Compound, Space group, Functional, Remark, Enthalpy of formation [eV atom⁻¹]
Pb3MgSnTe5 (lead magnesium tin telluride), No. 160, r2SCAN, -, -0.5
HgCd3STe3, No. 38, PBEsol, -, -0.3
intermetallic NbTa2W3, No. 38, AM05, doubtful: it includes the strain energy of another functional's geometry, -0.1
inverse perovskite Sr3SnO, -, LDA, -, -1.7